DFT results

| formula | symmetry | functional | result |
|---|---|---|---|
| Y4GaSeS2 | P2/m | r2SCAN | unscreened plasma energy of the conduction electrons 3.63 eV; minimum unscreened plasma energy over polarizations 3.28 eV; energy of the lowest plasmon mode 12.48 eV; quasi-static Q_LSPR (−ε_1/ε_2) at 633 nm 0.00; solar-weighted absorptance of an optically thick sample 54 %; daylight transmittance of a 10 nm film 48 % |
| Mg2Cu2Zn | C2/c | r2SCAN | unscreened plasma energy of the conduction electrons 6.33 eV; minimum unscreened plasma energy over polarizations 5.61 eV; energy of the lowest plasmon mode 11.50 eV; quasi-static Q_LSPR (−ε_1/ε_2) at 633 nm 1.4; solar-weighted absorptance of an optically thick sample 21 %; daylight transmittance of a 10 nm film 23 % |
| Y3Cu2Zn9 | Immm | r2SCAN | unscreened plasma energy of the conduction electrons 3.92 eV; minimum unscreened plasma energy over polarizations 3.52 eV; energy of the lowest plasmon mode 13.39 eV; quasi-static Q_LSPR (−ε_1/ε_2) at 633 nm 0.64; solar-weighted absorptance of an optically thick sample 34 %; daylight transmittance of a 10 nm film 29 % |
| Mg2PtSi | P63/mmc | r2SCAN | unscreened plasma energy of the conduction electrons 4.62 eV; minimum unscreened plasma energy over polarizations 2.37 eV; energy of the lowest plasmon mode 16.41 eV; solar-weighted absorptance of an optically thick sample 52 %; daylight transmittance of a 10 nm film 26 %; hyperbolic bandwidth 0.36 eV |
| NbNiZn2 | P4/mmm | r2SCAN | unscreened plasma energy of the conduction electrons 5.57 eV; minimum unscreened plasma energy over polarizations 5.11 eV; energy of the lowest plasmon mode 17.04 eV; solar-weighted absorptance of an optically thick sample 40 %; daylight transmittance of a 10 nm film 29 %; hyperbolic bandwidth 0.00 eV |
| CePd2Al2 | P4/nmm | r2SCAN | unscreened plasma energy of the conduction electrons 4.25 eV; minimum unscreened plasma energy over polarizations 2.63 eV; quasi-static Q_LSPR (−ε_1/ε_2) at 633 nm 0.72; solar-weighted absorptance of an optically thick sample 34 %; daylight transmittance of a 10 nm film 36 %; absorptive part ε_2 of the interband dielectric function averaged from 800 to 2500 nm 41 |
| SrIrPtGa2 | P4/nmm | r2SCAN | unscreened plasma energy of the conduction electrons 4.30 eV; minimum unscreened plasma energy over polarizations 3.43 eV; energy of the lowest plasmon mode 13.05 eV; quasi-static Q_LSPR (−ε_1/ε_2) at 633 nm 0.39; solar-weighted absorptance of an optically thick sample 37 %; daylight transmittance of a 10 nm film 30 % |
| Ti5Fe4Co | P4/mmm | r2SCAN | unscreened plasma energy of the conduction electrons 3.65 eV; energy of the lowest plasmon mode 10.42 eV; solar-weighted absorptance of an optically thick sample 45 %; daylight transmittance of a 10 nm film 15 %; hyperbolic bandwidth 0.00 eV; absorptive part ε_2 of the interband dielectric function averaged from 800 to 2500 nm 25 |
| ScPd2In2 | R-3m | r2SCAN | unscreened plasma energy of the conduction electrons 4.40 eV; minimum unscreened plasma energy over polarizations 3.77 eV; energy of the lowest plasmon mode 11.58 eV; quasi-static Q_LSPR (−ε_1/ε_2) at 633 nm 0.17; solar-weighted absorptance of an optically thick sample 42 %; daylight transmittance of a 10 nm film 29 % |
| Sr2MgRh2 | P4/mbm | r2SCAN | unscreened plasma energy of the conduction electrons 2.33 eV; minimum unscreened plasma energy over polarizations 1.90 eV; energy of the lowest plasmon mode 7.12 eV; quasi-static Q_LSPR (−ε_1/ε_2) at 633 nm 0.01; solar-weighted absorptance of an optically thick sample 48 %; daylight transmittance of a 10 nm film 30 % |
| Y4BiAsTe2 | P2/m | r2SCAN+rVV10 | unscreened plasma energy of the conduction electrons 3.71 eV; minimum unscreened plasma energy over polarizations 3.37 eV; energy of the lowest plasmon mode 1.37 eV; extent of the optically clear region above the plasmon energy 0.00 eV; solar-weighted absorptance of an optically thick sample 62 %; daylight transmittance of a 10 nm film 52 % |
| 6H perovskite NaBa3Os2O9 | - | r2SCAN | unscreened plasma energy of the conduction electrons 0.55 eV; minimum unscreened plasma energy over polarizations 0.46 eV; energy of the lowest plasmon mode 0.45 eV; extent of the optically clear region above the plasmon energy 0.74 eV; solar-weighted absorptance of an optically thick sample 78 %; daylight transmittance of a 10 nm film 62 % |
| Sr2Pd4Sn3Si | P-4m2 | r2SCAN | unscreened plasma energy of the conduction electrons 4.99 eV; minimum unscreened plasma energy over polarizations 3.37 eV; energy of the lowest plasmon mode 11.93 eV; quasi-static Q_LSPR (−ε_1/ε_2) at 633 nm 1.2; solar-weighted absorptance of an optically thick sample 31 %; daylight transmittance of a 10 nm film 46 % |
| SrMg2 | Fd-3m | r2SCAN | unscreened plasma energy of the conduction electrons 4.45 eV; energy of the lowest plasmon mode 9.56 eV; quasi-static Q_LSPR (−ε_1/ε_2) at 633 nm 2.1; solar-weighted absorptance of an optically thick sample 23 %; daylight transmittance of a 10 nm film 53 %; absorptive part ε_2 of the interband dielectric function averaged from 800 to 2500 nm 36 |
| FeCo2Pt | I4/mmm | r2SCAN | unscreened plasma energy of the conduction electrons 6.31 eV; minimum unscreened plasma energy over polarizations 6.09 eV; quasi-static Q_LSPR (−ε_1/ε_2) at 633 nm 0.37; solar-weighted absorptance of an optically thick sample 32 %; daylight transmittance of a 10 nm film 18 %; hyperbolic bandwidth 0.00 eV |
| CaCu9Sn2 | P4/mbm | r2SCAN | unscreened plasma energy of the conduction electrons 3.65 eV; minimum unscreened plasma energy over polarizations 3.24 eV; energy of the lowest plasmon mode 12.91 eV; quasi-static Q_LSPR (−ε_1/ε_2) at 633 nm 0.30; solar-weighted absorptance of an optically thick sample 32 %; daylight transmittance of a 10 nm film 20 % |
| SrMgAl2 | Cmcm | r2SCAN | unscreened plasma energy of the conduction electrons 3.69 eV; minimum unscreened plasma energy over polarizations 3.50 eV; energy of the lowest plasmon mode 11.75 eV; quasi-static Q_LSPR (−ε_1/ε_2) at 633 nm 0.29; solar-weighted absorptance of an optically thick sample 37 %; daylight transmittance of a 10 nm film 22 % |
| Hf4InC2Bi | P-6m2 | r2SCAN | unscreened plasma energy of the conduction electrons 4.44 eV; minimum unscreened plasma energy over polarizations 1.96 eV; energy of the lowest plasmon mode 16.58 eV; quasi-static Q_LSPR (−ε_1/ε_2) at 633 nm 0.06; solar-weighted absorptance of an optically thick sample 43 %; daylight transmittance of a 10 nm film 28 % |
| Ca2YGa8 | Immm | r2SCAN | unscreened plasma energy of the conduction electrons 4.35 eV; minimum unscreened plasma energy over polarizations 2.06 eV; energy of the lowest plasmon mode 13.47 eV; solar-weighted absorptance of an optically thick sample 43 %; daylight transmittance of a 10 nm film 20 %; hyperbolic bandwidth 0.23 eV |
| Ni3Al2 | P4/mmm | r2SCAN | unscreened plasma energy of the conduction electrons 4.95 eV; minimum unscreened plasma energy over polarizations 3.69 eV; energy of the lowest plasmon mode 17.51 eV; quasi-static Q_LSPR (−ε_1/ε_2) at 633 nm 0.34; solar-weighted absorptance of an optically thick sample 38 %; daylight transmittance of a 10 nm film 37 % |
| SrPdRuO6 | P312 | r2SCAN | unscreened plasma energy of the conduction electrons 0.79 eV; energy of the lowest plasmon mode 8.58 eV; solar-weighted absorptance of an optically thick sample 73 %; daylight transmittance of a 10 nm film 58 %; absorptive part ε_2 of the interband dielectric function averaged from 800 to 2500 nm 3.0 |
| Fe2AlB2 | P4/mbm | r2SCAN | unscreened plasma energy of the conduction electrons 2.58 eV; minimum unscreened plasma energy over polarizations 2.30 eV; solar-weighted absorptance of an optically thick sample 51 %; daylight transmittance of a 10 nm film 27 %; absorptive part ε_2 of the interband dielectric function averaged from 800 to 2500 nm 20 |
| Co4ZnGa11 | P2/m | r2SCAN | unscreened plasma energy of the conduction electrons 2.22 eV; minimum unscreened plasma energy over polarizations 1.73 eV; energy of the lowest plasmon mode 14.86 eV; solar-weighted absorptance of an optically thick sample 51 %; daylight transmittance of a 10 nm film 20 %; hyperbolic bandwidth 0.00 eV |
| PtAg2Au9 | P4/mmm | r2SCAN | unscreened plasma energy of the conduction electrons 6.60 eV; quasi-static Q_LSPR (−ε_1/ε_2) at 633 nm 1.2; solar-weighted absorptance of an optically thick sample 25 %; daylight transmittance of a 10 nm film 42 %; hyperbolic bandwidth 0.00 eV; absorptive part ε_2 of the interband dielectric function averaged from 800 to 2500 nm 20 |
| Pd3AuSb | C2/c | r2SCAN | unscreened plasma energy of the conduction electrons 5.30 eV; minimum unscreened plasma energy over polarizations 3.88 eV; quasi-static Q_LSPR (−ε_1/ε_2) at 633 nm 0.37; solar-weighted absorptance of an optically thick sample 37 %; daylight transmittance of a 10 nm film 31 %; hyperbolic bandwidth 0.00 eV |
| Y5Si3C | P63/mcm | r2SCAN | unscreened plasma energy of the conduction electrons 1.95 eV; minimum unscreened plasma energy over polarizations 1.15 eV; energy of the lowest plasmon mode 14.55 eV; solar-weighted absorptance of an optically thick sample 53 %; daylight transmittance of a 10 nm film 28 %; hyperbolic bandwidth 0.00 eV |
| Zr3AuC2 | P63/mmc | r2SCAN | unscreened plasma energy of the conduction electrons 3.54 eV; minimum unscreened plasma energy over polarizations 2.59 eV; energy of the lowest plasmon mode 14.11 eV; solar-weighted absorptance of an optically thick sample 47 %; daylight transmittance of a 10 nm film 30 %; hyperbolic bandwidth 0.00 eV |
| Ba8AgAu2N | Cmmm | r2SCAN | unscreened plasma energy of the conduction electrons 1.67 eV; minimum unscreened plasma energy over polarizations 1.53 eV; energy of the lowest plasmon mode 7.80 eV; quasi-static Q_LSPR (−ε_1/ε_2) at 633 nm 0.68; solar-weighted absorptance of an optically thick sample 48 %; daylight transmittance of a 10 nm film 60 % |
| CoPt4 | I4/mmm | r2SCAN | unscreened plasma energy of the conduction electrons 7.07 eV; minimum unscreened plasma energy over polarizations 5.48 eV; quasi-static Q_LSPR (−ε_1/ε_2) at 633 nm 0.79; solar-weighted absorptance of an optically thick sample 24 %; daylight transmittance of a 10 nm film 18 %; hyperbolic bandwidth 0.00 eV |
| Au3In2Sn2 | C2/m | r2SCAN | unscreened plasma energy of the conduction electrons 6.61 eV; minimum unscreened plasma energy over polarizations 5.22 eV; energy of the lowest plasmon mode 11.50 eV; quasi-static Q_LSPR (−ε_1/ε_2) at 633 nm 0.62; solar-weighted absorptance of an optically thick sample 24 %; daylight transmittance of a 10 nm film 16 % |
| SrLa2Pd4As4 | Pmmm | r2SCAN | unscreened plasma energy of the conduction electrons 2.28 eV; minimum unscreened plasma energy over polarizations 2.09 eV; energy of the lowest plasmon mode 13.73 eV; solar-weighted absorptance of an optically thick sample 54 %; daylight transmittance of a 10 nm film 35 %; hyperbolic bandwidth 0.00 eV |
| CePu2O4 | Fd-3m | r2SCAN+U | unscreened plasma energy of the conduction electrons 1.29 eV; solar-weighted absorptance of an optically thick sample 77 %; daylight transmittance of a 10 nm film 69 %; absorptive part ε_2 of the interband dielectric function averaged from 800 to 2500 nm 7.6 |